Compound & Space group & Case & Theory & Remark & Result \\
\hline
α-Al$_{2}$O$_{3}$ & R-3c & substitutional F impurity at the O site neighboring a substitutional Ga impurity at the Al site (FO–GaAl), q = 0, S = 1/2, approximately C1 symmetry & DD-PBE0 on HSE06 geometries & this charge is never the stable one & combined contribution of all aluminum atoms to the net spin magnetisation 0.02 electrons; combined contribution of all fluorine atoms to the net spin magnetisation 0.12 electrons; combined contribution of all gallium atoms to the net spin magnetisation 0.48 electrons; combined contribution of all oxygen atoms to the net spin magnetisation 0.38 electrons \\
wurtzite AlN & P63mc & Hf on Al's site next to Hf on Al's site, charge 0, spin 1, about Cs symmetry & DD-PBE0 on HSE06 geometries & the ground state is unsure & combined contribution of all aluminum atoms to the net spin magnetisation 0.35 electrons; combined contribution of all hafnium atoms to the net spin magnetisation 1.10 electrons; combined contribution of all nitrogen atoms to the net spin magnetisation 0.55 electrons \\